DFT results

compound  symmetry  theory  bulk modulus B [GPa]
YLaO4  Cm, no. 8  PET-OMat-S+D3(BJ) (machine-learned potential)  135
Pt2AuZn  Pmm2  PBEsol  208
Pb2SnSiO8  C2/m, no. 12  PET-OMat-S (machine-learned potential)  150
BiZnSr2As  Cmc21, no. 36  PET-OMat-S+D3(BJ) (machine-learned potential)  36